Calculated properties

We ran vdW-DF-cx on SrRhGa₆ [P4/mmm] and found that its density of states within about 0.2 eV of the Fermi level is 0.325 states/eV per atom.

When TiSiC₂ [P4̄m2] (-2% uniaxial strain along [001]) is calculated with r2SCAN, the volume is 11.6 Å³ per atom.

We ran PBEsol on ordered Mg₀.₅Zn₀.₅O [P6̄m2] and found that its lowest optical phonon at the zone centre (negative if imaginary) is 197.2 cm⁻¹, its mean lattice thermal conductivity at 300 K is 27.87 W/(m K), its lattice thermal conductivity across the c axis at 300 K is 22.69 W/(m K), its lattice thermal conductivity along the c axis at 300 K is 38.22 W/(m K) and its mean lattice thermal conductivity at 300 K with a single isotope of each element is 28.92 W/(m K).

We ran HSE12 on LiPbP [P4/nmm] and found that its calculated smallest direct gap is 0.819 eV.

When CaLaPd₂As₂ [P3̄m1] is calculated with optB88-vdW, the density of states within about 0.2 eV of the Fermi level is 0.351 states/eV per atom.

We ran PBEsol on HSE06 bands+SOC on B1 AlN (at 5 GPa) and found that its electron mobility at 300 K (mean over directions) is 812.9 cm²/(V s) and its hole mobility at 300 K (mean over directions) is 77.36 cm²/(V s). When AlN (P63mc) at ambient pressure is measured, the electron mobility is 426 cm²/(V s) and the hole mobility is 14 cm²/(V s) (298 K).

We ran PBEsol on In2GaAl2Sb5 [R3m] (at 1 GPa) and found that its volume is 30.6 Å³ per atom.

We ran r2SCAN on Cu₂SiO₃ [Imm2] and found that its calculated band gap is 0.00 eV.

When Lu₃MoO₆ [R3̄] (on the lattice of Y3MoO6) is calculated with r2SCAN, the magnetic moment is 0.30 μB per atom.

We ran N12-SX on Lu₃ScS₃O₄ [Amm2] and found that its calculated band gap is 2.92 eV.

When CsNaNb2O6 [Pm] is calculated with r2SCAN (remark: without LO-TO splitting), the highest zone-center phonon is 857 cm⁻¹.

When In₄GaP₂Sb₃ [R3m] is calculated with HSE06, the volume is 29.9 Å³ per atom.

When ordered Zr₀.₅Ti₀.₅Si [Pmc2₁] is calculated with r2SCAN+rVV10, the density of states within about 0.2 eV of the Fermi level is 0.276 states/eV per atom and the energy relative to the Pmn21 structure is 22.88 meV/atom.

When B₅N₄P [Imm2] is calculated with r2SCAN-L (remark: doubtful: it includes the strain energy of another functional's geometry), the formation energy is -0.76 eV per atom.

We ran mBEEF on Ta₂BeNb₃ [R3̄m] and found that its calculated band gap is 0.00 eV.

We ran HSE06 on Hf₂PdN [P6₃/mmc] (remark: doubtful: it includes the strain energy of another functional's geometry) and found that its formation energy is -1.18 eV per atom.

We ran HSE06 on TaTi2SiC4 [P3m1] and found that its volume is 12.5 Å³ per atom.

When Hf₂Ge [I4/mcm] (+3% shear strain between [001] and [110]) is calculated with PET-OMAD-S (machine-learned potential), the energy relative to the unstrained cell is 4.369 meV/atom and the shear stress is 2.503 GPa.

We ran PET-OMat-S (machine-learned potential) on Fe₂CuAl₃ [P4/mmm] (+1.5% uniaxial strain along [110]) and found that its volume is 12.3 Å³ per atom.

When MgRuGe₂O₆ [C2/m] is calculated with MACE-MPA-0 (machine-learned potential), the formation energy is -1.53 eV per atom.

When Mg4HfSnO8 [F-43m] is calculated with r2SCAN, the volume is 11.3 Å³ per atom.

When Cu2Pb3Se2Te3 [R3m] is calculated with PBEsol, the volume is 25.3 Å³ per atom.

We ran PBEsol on LuScTi2O7 [C2] (remark: doubtful) and found that its hole mass (harmonic mean over directions) is 1.747 m_e.

When Sb₂S₂Te [C2/m] is calculated with vdW-DF2, the volume is 30.6 Å³ per atom.